Compound  Space group  Case  Functional  Result
NiRh2O4  Imma  start: r²SCAN  spin-polarised G0W0 from r2SCAN  E(lowest empty d) − E_CBM (G0W0, r2SCAN starting point) 0.00 eV
rhombohedral CrScI6  R3  -  r2SCAN+rVV10  V/N 36.1 Å³/atom